Simulation summary

r2SCAN+rVV10 run on shorted Hf₀.₅Zr₀.₅O₂ FeCAP (Pca21 phase, (001) orientation) with RuAl(110) on both sides, 8 cation planes thick, ordered alloy, CsCl-type RuAl strained to fit the film, abrupt single-domain model, polarization counted from cubic fluorite, with 1/2 F added for each outermost cation at its top interface, polarized toward the top interface, at the interface that the polarization points toward (remark: not checked against measurements) finished: greatest height of the film's O beyond its outermost cations = 1.25 Å
r2SCAN+rVV10 run on short-circuited Pt(111)/Hf₀.₅Zr₀.₅O₂(111)/Pt(111) capacitor with the film in the ferroelectric Pca2_1 phase, 6 cation planes thick, ordered alloy, fcc Pt strained to fit the film, abrupt single-domain model, polarization counted from cubic fluorite, with 1/2 H added for each outermost cation at its top interface, polarized toward the top interface, at the interface that the polarization points toward (remark: not checked against measurements; an electrode reconstructed) finished: greatest height of the film's O beyond its outermost cations = 0.85 Å
r2SCAN+rVV10 run on ferroelectric Pca2_1 ZrO₂(111) film sandwiched between Ru(0001) electrodes under short-circuit conditions, 6 cation planes thick, hcp Ru strained to fit the film, abrupt single-domain model, polarization counted from cubic fluorite, with 1/2 O removed and 1/2 N added for each outermost cation at its top interface, polarized toward the top interface, at the interface that the polarization points toward (remark: not checked against measurements) finished: greatest height of the film's O beyond its outermost cations = 0.47 Å